Within PBEsol on HSE06 geometries, the Si_Zr–La_Zr center in monoclinic zirconium(IV) oxide (charge 0, spin 1/2, about C1 symmetry, nucleus: Zr with 7 O at 2.03 to 2.24 Å, 2.22 Å from the atom with the most spin) (remark: a lower, rearranged state exists; the isotropic part is numerically unsure by about 3 MHz; the isotropic part lacks core polarization) is found to have an isotropic hyperfine parameter a for zirconium-91 of 7.05 MHz.